Calculated properties

Within WC, tetragonal CdFPSr [P4/nmm, No. 129] is found to have an enthalpy of formation of -2.0 eV/atom.